Simulation summary

[LC-ωPBE] Y2GeMoO8 in I-4: calculated band gap Eg = 9.80 eV